DFT results

## amorphous indium-gallium oxide (2:1 In:Ga), O atom (bonded to 2 In and 1 Ga; 2.98 Å from the defect) at interstitial H (charge -1; as H on metal; nearest metals In at 1.9 Å, In at 2.3 Å, Ga at 3.0 Å, Ga at 3.1 Å and In at 3.2 Å)
DFT (r2SCAN) results
remark: not checked against measurements; a learned potential made the glass; usually not the lowest form at this charge; without the cell's charged background, about 0.2 eV higher per unit of positive charge; with the core hole its sign may differ
O 1s BE shift (initial state only) vs. mean O BE of the defect-free film: 0.10 eV
initial-state contribution to the O 1s binding energy shift, referenced to the same atom with no defect present: -0.10 eV

## amorphous phase of In-Ga-Zn-O with 2:1:3 cation stoichiometry, O atom (bonded to 2 In and 2 Zn; 3.07 Å from the defect) at an O vacancy (charge 0; the missing O was bonded to 1 Ga and 3 Zn; nearest metals Ga at 1.6 Å, Zn at 1.7 Å, Zn at 1.9 Å, Zn at 2.4 Å and Zn at 3.4 Å)
DFT (r2SCAN) results
remark: not checked against measurements; a learned potential made the glass; with the core hole its sign may differ
O 1s BE shift (initial state only) vs. mean O BE of the defect-free film: -0.30 eV
initial-state contribution to the O 1s binding energy shift, referenced to the same atom with no defect present: 0.04 eV

## amorphous In-Ga oxide (In:Ga = 1:2), O atom (bonded to 1 In and 2 Ga; 3.20 Å from the defect) at an O vacancy (charge 0; the missing O was bonded to 3 Ga; nearest metals Ga at 1.6 Å, Ga at 1.7 Å, Ga at 2.3 Å, Ga at 2.9 Å and Ga at 3.1 Å)
DFT (r2SCAN) results
remark: not checked against measurements; a learned potential made the glass; with the core hole its sign may differ
O 1s BE shift (initial state only) vs. mean O BE of the defect-free film: -0.04 eV
initial-state contribution to the O 1s binding energy shift, referenced to the same atom with no defect present: -0.19 eV

## amorphous indium-zinc oxide (1:2 In:Zn), O atom (neighbours Zn at 1.94 Å (which has 4 O), Zn at 1.98 Å (4 O), Zn at 2.02 Å (4 O), In at 2.13 Å (4 O); 2.59 Å from the defect) at an O vacancy holding two H (charge 0; as two H on metals; the missing O was bonded to 1 In and 3 Zn; nearest metals Zn at 1.8 Å, In at 1.8 Å, Zn at 2.2 Å, Zn at 2.7 Å and In at 3.2 Å)
DFT (r2SCAN) results
remark: not checked against measurements; a learned potential made the glass; with the core hole its sign may differ
O 1s BE shift (initial state only) vs. mean O BE of the defect-free film: -0.05 eV
initial-state contribution to the O 1s binding energy shift, referenced to the same atom with no defect present: -0.51 eV

## amorphous phase of In-Ga-Zn-O with 1:3:6 cation stoichiometry, O atom (bonded to 4 Zn; 3.78 Å from the defect) at an O vacancy with one H 4.0 Å away (charge -1; as H on metal; the missing O was bonded to 2 Ga and 2 Zn; the metals nearest to the vacant site are Ga at 1.3 Å, Zn at 1.8 Å, Zn at 2.0 Å, Zn at 3.1 Å and Ga at 3.6 Å)
DFT (r2SCAN) results
remark: not checked against measurements; a learned potential made the glass; metals trap two of the electrons, and in HSE06 such forms are almost never as stable as charge +1; includes a lasting rearrangement of the glass; without the cell's charged background, about 0.2 eV higher per unit of positive charge; with the core hole its sign may differ
O 1s BE shift (initial state only) vs. mean O BE of the defect-free film: -0.03 eV
initial-state contribution to the O 1s binding energy shift, referenced to the same atom with no defect present: -0.19 eV

## amorphous phase of In-Ga-Zn-O with 2:3:1 cation stoichiometry, O atom (bonded to 2 In and 1 Ga; 2.94 Å from the defect) at interstitial H (charge -1; as a hydroxyl; nearest metals Ga at 2.3 Å, Ga at 2.4 Å, In at 2.7 Å, In at 2.8 Å and In at 3.0 Å)
DFT (r2SCAN) results
remark: not checked against measurements; a learned potential made the glass; metals trap two of the electrons, and in HSE06 such forms are almost never as stable as charge +1; includes a lasting rearrangement of the glass; without the cell's charged background, about 0.2 eV higher per unit of positive charge; with the core hole its sign may differ
O 1s BE shift (initial state only) vs. mean O BE of the defect-free film: 0.40 eV
initial-state contribution to the O 1s binding energy shift, referenced to the same atom with no defect present: 0.10 eV

## amorphous In-Ga-Zn oxide (In:Ga:Zn = 1:4:1), O atom (bonded to 1 In, 2 Ga and 1 Zn; 2.60 Å from the defect) at an O vacancy (charge 0; the missing O was bonded to 3 Ga and 1 Zn; nearest metals Ga at 1.4 Å, Ga at 1.8 Å, Ga at 2.4 Å, Zn at 2.5 Å and Ga at 3.7 Å)
DFT (r2SCAN) results
remark: not checked against measurements; a learned potential made the glass; with the core hole its sign may differ
O 1s BE shift (initial state only) vs. mean O BE of the defect-free film: 0.06 eV
initial-state contribution to the O 1s binding energy shift, referenced to the same atom with no defect present: -0.06 eV

## amorphous indium-gallium oxide (1:5 In:Ga), O atom (bonded to 3 Ga; 2.77 Å from the defect) at an O vacancy holding one H (charge -1; as H on metal; the missing O was bonded to 1 In and 2 Ga; nearest metals Ga at 1.7 Å, In at 1.9 Å, Ga at 2.1 Å, Ga at 3.1 Å and Ga at 3.6 Å)
DFT (r2SCAN) results
remark: not checked against measurements; a learned potential made the glass; metals trap two of the electrons, and in HSE06 such forms are almost never as stable as charge +1; without the cell's charged background, about 0.2 eV higher per unit of positive charge; with the core hole its sign may differ
O 1s BE shift (initial state only) vs. mean O BE of the defect-free film: 0.13 eV
initial-state contribution to the O 1s binding energy shift, referenced to the same atom with no defect present: -0.33 eV

## amorphous phase of In-Ga-Zn-O with 3:2:1 cation stoichiometry, O atom (bonded to 1 In and 2 Ga; 3.49 Å from the defect) at interstitial H (charge -1; as H on metal; nearest metals Zn at 1.8 Å, In at 1.8 Å, In at 2.7 Å, Zn at 3.3 Å and Zn at 3.3 Å)
DFT (r2SCAN) results
remark: not checked against measurements; a learned potential made the glass; usually not the lowest form at this charge; without the cell's charged background, about 0.2 eV higher per unit of positive charge; with the core hole its sign may differ
O 1s BE shift (initial state only) vs. mean O BE of the defect-free film: 0.20 eV
initial-state contribution to the O 1s binding energy shift, referenced to the same atom with no defect present: 0.02 eV

## amorphous Ga-Zn oxide (Ga:Zn = 5:1), O atom (bonded to 3 Ga; 3.53 Å from the defect) (the higher in shift of 2 such) at interstitial H (charge -1; as a hydroxyl; nearest metals Ga at 2.4 Å, Ga at 2.6 Å, Ga at 2.7 Å, Zn at 3.0 Å and Ga at 3.2 Å)
DFT (r2SCAN) results
remark: not checked against measurements; a learned potential made the glass; metals trap two of the electrons; without the cell's charged background, about 0.2 eV higher per unit of positive charge; with the core hole its sign may differ
O 1s BE shift (initial state only) vs. mean O BE of the defect-free film: -0.23 eV
initial-state contribution to the O 1s binding energy shift, referenced to the same atom with no defect present: -0.13 eV

## amorphous phase of In-Ga-Zn-O with 4:2:3 cation stoichiometry, O atom (bonded to 2 In and 1 Zn; to 1 In, 1 Ga and 1 Zn without the defect; 2.52 Å from the defect) at an O vacancy with one H 2.7 Å away (charge -1; as H on metal; the missing O was bonded to 1 In, 1 Ga and 1 Zn; the metals nearest to the vacant site are Zn at 1.8 Å, In at 1.8 Å, In at 2.8 Å, In at 2.9 Å and Ga at 3.1 Å)
DFT (r2SCAN) results
remark: not checked against measurements; a learned potential made the glass; metals trap two of the electrons, and in HSE06 such forms are almost never as stable as charge +1; without the cell's charged background, about 0.2 eV higher per unit of positive charge; with the core hole its sign may differ
O 1s BE shift (initial state only) vs. mean O BE of the defect-free film: -0.46 eV
initial-state contribution to the O 1s binding energy shift, referenced to the same atom with no defect present: -0.51 eV

## amorphous gallium-zinc oxide (2:1 Ga:Zn), O atom (bonded to 2 Ga and 1 Zn; 2.96 Å from the defect) at an O vacancy holding two H (charge +2; as one H on metal and a hydroxyl; the missing O was bonded to 2 Ga and 2 Zn; nearest metals Ga at 1.9 Å, Zn at 1.9 Å, Ga at 2.4 Å, Zn at 2.5 Å and Zn at 3.3 Å)
DFT (r2SCAN) results
remark: not checked against measurements; a learned potential made the glass; without the cell's charged background, about 0.2 eV higher per unit of positive charge; with the core hole its sign may differ
O 1s BE shift (initial state only) vs. mean O BE of the defect-free film: 0.46 eV
initial-state contribution to the O 1s binding energy shift, referenced to the same atom with no defect present: 0.19 eV